First-principles data

r2SCAN gives Ta on Si's site at the Si core of the 30° Shockley partial in SiC [F-43m] (Burgers vector 1/6⟨112⟩, line along ⟨110⟩, glide plane (111), core structure: glide set, with its core atoms paired along the line, one defect per 12.3 Å of line) (remark: this method missed its lab check in Si) a binding energy to the dislocation (positive if they attract, charge +1) of 0.71 eV.

HSE06 on r2SCAN geometries gives Li_i at the 90° As-core Shockley partial in gallium arsenide (GaAs) [F-43m, cubic] (Burgers vector 1/6⟨112⟩, line along ⟨110⟩, glide plane (111), core structure: glide set, with the double-period reconstruction, one defect per 16.0 Å of line) (remark: the same calculation in r2SCAN missed its lab check in Si; the core shifts or is rebuilt, so it depends on the defects' spacing; includes the potential of a charged line, which depends on the cell) a binding energy to the dislocation (positive if they attract, Fermi level at mid-gap, charge -3 at the core and +1 in the bulk) of 0.28 eV and a binding energy to the dislocation (positive if they attract, charge +1) of -0.09 eV.